## 2L α-In₂Se₃ (tetrahedral sides outward, AbBcA/BaCcB → AbBcA/CbAaC sliding), at -2% biaxial strain, sites lettered from the bottom, anions in capitals
rev-vdW-DF2 results
remark: not checked against measurements; a layer's own planes slip at some shifts, so it may keep its form only by symmetry; sensitive to the choice of valence shells; a change to the β form may be easier than sliding
sliding barrier: 20.85 meV per unit cell
sliding barrier per area: 1.523 meV/Å²